Calculated properties

r²SCAN+rVV10 run on wurtzite-structure Zn₀.₆₇Mg₀.₃₃O with 8.33% of its cation sites occupied by Ca, single-domain, fully relaxed Zn₂₈Mg₁₆Ca₄O₄₈ supercell, one special quasi-random structure (remark: not checked against measurements) finished: stress-form piezoelectric constant (e33) = 1.63 C/m², stress-form piezoelectric constant (e31) = -0.64 C/m², stress-form piezoelectric constant (e15) = -0.47 C/m², piezoelectric stress constant e31,f of a clamped thin film = -1.71 C/m²
LDA run on polar Pca2₁ phase of ZrO₂ with 12.5 cat.% Al and F on 6.25% of anion sites, zero external stress, one Zr₂₈Al₄O₆₀F₄ SQS supercell, one domain, index 1 for the long axis and 3 for the polar axis, pointing along P relative to fluorite (remark: not checked against measurements; the polar phase is strongly distorted; a more distorted form of the stress-free polar phase is lower) finished: stress-form piezoelectric constant (e33) = -2.79 C/m², stress-form piezoelectric constant (e31) = -3.40 C/m², stress-form piezoelectric constant (e32) = -2.98 C/m², stress-form piezoelectric constant (e15) = -0.34 C/m², stress-form piezoelectric constant (e24) = 0.72 C/m²
LDA run on Si-doped wurtzite AlN with Si on 6.25% of cation sites and charge-compensating vacancies on 2.08% of cation sites, (0001) thin film under 0% biaxial strain, one quasirandom Al₄₄Si₃N₄₈ supercell, monodomain state (remark: not checked against measurements) finished: stress-form piezoelectric constant (e33) = 1.66 C/m², stress-form piezoelectric constant (e31) = -0.65 C/m², stress-form piezoelectric constant (e15) = -0.37 C/m², piezoelectric stress constant e31,f of a clamped thin film = -1.15 C/m²
r²SCAN+rVV10 run on ZrO₂ (polar orthorhombic, No. 29) doped with La and Ta on 6.25% and 6.25% of the cation sites respectively, film orientation (001), biaxial strain +2%, alloy model: one Zr₂₈La₂Ta₂O₆₄ SQS, domain state: single, tensor axes: 1 = long axis, 3 = P direction from the fluorite reference (remark: not checked against measurements) finished: stress-form piezoelectric constant (e33) = -2.62 C/m², stress-form piezoelectric constant (e31) = -3.86 C/m², stress-form piezoelectric constant (e32) = -2.50 C/m², stress-form piezoelectric constant (e15) = -0.65 C/m², stress-form piezoelectric constant (e24) = 0.52 C/m²
r²SCAN+rVV10 run on wurtzite-structure AlN with 16.7% of its cation sites occupied by Sc, (0001) thin film under -2% biaxial strain, one quasirandom Al₄₀Sc₈N₄₈ supercell, monodomain state (remark: not checked against measurements) finished: stress-form piezoelectric constant (e33) = 1.46 C/m², stress-form piezoelectric constant (e31) = -0.76 C/m², stress-form piezoelectric constant (e15) = -0.44 C/m², piezoelectric stress constant e31,f of a clamped thin film = -1.31 C/m²
LDA run on noncentrosymmetric orthorhombic Pca2₁ polymorph of Hf₀.₅Zr₀.₅O₂, film orientation (011), biaxial strain 0%, alloy model: one Hf₁₆Zr₁₆O₆₄ SQS, domain state: single, tensor axes: 1 = long axis, 3 = P direction from the fluorite reference (remark: not checked against measurements) finished: stress-form piezoelectric constant (e33) = -1.61 C/m², stress-form piezoelectric constant (e31) = -1.24 C/m², stress-form piezoelectric constant (e32) = -1.52 C/m², stress-form piezoelectric constant (e15) = -0.17 C/m², stress-form piezoelectric constant (e24) = 0.74 C/m²
HSE06 run on wurtzite Al₀.₇₅Sc₀.₂₅N with charge-compensating vacancies on 4.17% of cation sites and 4.17% of N sites, single-domain, fully relaxed Al₃₄Sc₁₂N₄₆ supercell, one special quasi-random structure finished: stress-form piezoelectric constant (e33) = 2.84 C/m², stress-form piezoelectric constant (e31) = -0.55 C/m², stress-form piezoelectric constant (e15) = -0.17 C/m², piezoelectric stress constant e31,f of a clamped thin film = -2.38 C/m²
r²SCAN run on polar Pca2₁ ZrO₂ containing Lu on 6.25% of cation sites together with compensating O-site vacancies on 1.56% of O sites, zero external stress, one Zr₃₀Lu₂O₆₃ SQS supercell, one domain, index 1 for the long axis and 3 for the polar axis, pointing along P relative to fluorite (remark: not checked against measurements) finished: stress-form piezoelectric constant (e33) = -1.24 C/m², stress-form piezoelectric constant (e31) = -1.50 C/m², stress-form piezoelectric constant (e32) = -1.69 C/m², stress-form piezoelectric constant (e15) = -0.23 C/m², stress-form piezoelectric constant (e24) = 0.71 C/m²
HSE06 run on Hf₀.₅Zr₀.₅O₂ (polar orthorhombic, No. 29) doped with Sc and Ta on 3.12% and 3.12% of the cation sites respectively, zero external stress, one Hf₁₅Zr₁₅ScTaO₆₄ SQS supercell, one domain, index 1 for the long axis and 3 for the polar axis, pointing along P relative to fluorite (remark: not checked against measurements) finished: stress-form piezoelectric constant (e33) = -1.36 C/m², stress-form piezoelectric constant (e31) = -2.05 C/m², stress-form piezoelectric constant (e32) = -1.60 C/m², stress-form piezoelectric constant (e15) = -0.34 C/m², stress-form piezoelectric constant (e24) = 0.58 C/m²
HSE06 run on polar orthorhombic (Pca21) HfO2 with Si on 3.12% of the cation sites and Ti on 3.12% of the cation sites, stress-free, one quasi-random Hf30SiTiO64 cell, single domain, axis 1 the long one and 3 along the polarization as counted from fluorite (remark: not checked against measurements) finished: stress-form piezoelectric constant (e33) = -1.82 C/m², stress-form piezoelectric constant (e31) = -3.01 C/m², stress-form piezoelectric constant (e32) = -1.73 C/m², stress-form piezoelectric constant (e15) = -0.67 C/m², stress-form piezoelectric constant (e24) = 0.56 C/m²
PBEsol run on HfO₂ (polar orthorhombic, No. 29) doped with Si and Ce on 6.25% and 6.25% of the cation sites respectively, zero external stress, one Hf₂₈Si₂Ce₂O₆₄ SQS supercell, one domain, index 1 for the long axis and 3 for the polar axis, pointing along P relative to fluorite (remark: not checked against measurements) finished: stress-form piezoelectric constant (e33) = -1.95 C/m², stress-form piezoelectric constant (e31) = -1.90 C/m², stress-form piezoelectric constant (e32) = -1.93 C/m², stress-form piezoelectric constant (e15) = -0.26 C/m², stress-form piezoelectric constant (e24) = 0.76 C/m²
r²SCAN run on wurtzite-structure Al₀.₈₃Sc₀.₁₇N with 12.5% of its cation sites occupied by In, single-domain, fully relaxed Al₃₄Sc₈In₆N₄₈ supercell, one special quasi-random structure (remark: not checked against measurements) finished: stress-form piezoelectric constant (e33) = 1.73 C/m², stress-form piezoelectric constant (e31) = -0.63 C/m², stress-form piezoelectric constant (e15) = -0.31 C/m², piezoelectric stress constant e31,f of a clamped thin film = -1.37 C/m²
HSE06 run on wurtzite-structure Al₀.₆₇Sc₀.₃₃N with 50% of its cation sites occupied by Ga, single-domain, fully relaxed Ga₂₄Sc₁₆Al₈N₄₈ supercell, one special quasi-random structure (remark: not checked against measurements) finished: stress-form piezoelectric constant (e33) = 1.81 C/m², stress-form piezoelectric constant (e31) = -0.57 C/m², stress-form piezoelectric constant (e15) = -0.25 C/m², piezoelectric stress constant e31,f of a clamped thin film = -1.53 C/m²
r²SCAN+rVV10 run on wurtzite Al₀.₆₇Sc₀.₃₃N with substitutional Si (2.08% of cations) and substitutional C (2.08% of anions), single-domain, fully relaxed Al₃₁Sc₁₆SiCN₄₇ supercell, one special quasi-random structure (remark: not checked against measurements) finished: stress-form piezoelectric constant (e33) = 2.55 C/m², stress-form piezoelectric constant (e31) = -0.77 C/m², stress-form piezoelectric constant (e15) = -0.24 C/m², piezoelectric stress constant e31,f of a clamped thin film = -2.40 C/m²
PBEsol run on polar orthorhombic (Pca21) HfO2 with N on 3.12% of the anion sites and compensating vacancies on 1.56% of the O sites, stress-free, Hf32O61N2 cell, single domain, axis 1 the long one and 3 along the polarization as counted from fluorite (remark: not checked against measurements) finished: stress-form piezoelectric constant (e33) = -1.05 C/m², stress-form piezoelectric constant (e31) = -1.31 C/m², stress-form piezoelectric constant (e32) = -1.24 C/m², stress-form piezoelectric constant (e15) = -0.17 C/m², stress-form piezoelectric constant (e24) = 0.65 C/m²
HSE06 run on Al-doped wurtzite Zn₀.₆₇Mg₀.₃₃O with Al on 4.17% of cation sites and charge-compensating vacancies on 2.08% of cation sites, single-domain, fully relaxed Zn₂₉Mg₁₆Al₂O₄₈ supercell, one special quasi-random structure (remark: not checked against measurements) finished: stress-form piezoelectric constant (e33) = 1.33 C/m², stress-form piezoelectric constant (e31) = -0.59 C/m², stress-form piezoelectric constant (e15) = -0.41 C/m², piezoelectric stress constant e31,f of a clamped thin film = -1.26 C/m²